{"compound": "a Si dangling bond (backed by two Si and one O) near the interface of HfSiO4 on Si(001)", "system": "0.7 Å into the Si from interface 1, the upper (001) face of Si against HfSiO4, total charge 0, reaction: Si• + H2 → Si-H + H", "method": "LC-ωPBE", "remark": "one path at one site in one model; the same calculation in HSE06 missed its lab check", "ΔE_rxn (separated reactants → separated products) [eV]": 0.86}
{"compound": "Ti(OiPr)4 adsorbed on hydroxylated rutile SnO2(110), with 4.7 terminal OH and 4.7 bridging OH per nm²", "system": "coverage 0.58 per nm², intact", "method": "ωB97M-V//r2SCAN+rVV10", "remark": "not checked against measurements; depends on the slab's thickness; at best metastable, as a reacted form is lower in r2SCAN+rVV10", "E_slab+ads − E_slab − E_ads,free [eV]": -1.58}